Computed values

CaZnGeSe4 [I-4] | DFT (PBEsol) | bulk modulus B: 21 GPa
orthorhombic Ba2NiSi3 [Pmm2] | DFT (PBEsol) | bulk modulus B: 63 GPa
tetragonal Ce3Ni2O6 [I4/mmm] | PET-OMat-S (machine-learned potential) | bulk modulus B: 137 GPa
orthorhombic ordered Al0.25In0.75O [Amm2] | SevenNet-l3i5 (machine-learned potential) | bulk modulus B: 69 GPa